Calculated properties

With r²SCAN, we obtain for an O atom (bonded to 2 In, 1 Ga and 1 Zn; 3.10 Å from the defect) at interstitial H (charge -1; as H on metal; nearest metals In at 1.8 Å, In at 2.0 Å, Ga at 3.0 Å, Ga at 3.0 Å and In at 3.1 Å) in a-InGaZnO4 (remark: not checked against measurements; a learned potential made the glass; usually not the lowest form at this charge; includes a lasting rearrangement of the glass; without the cell's charged background, about 0.2 eV higher per unit of positive charge; with the core hole its sign may differ) an initial-state contribution to the O 1s binding energy shift from the average over O atoms in the defect-free film of 0.30 eV and an O 1s binding energy shift without final-state effects, relative to the same atom in the absence of the defect of 0.14 eV.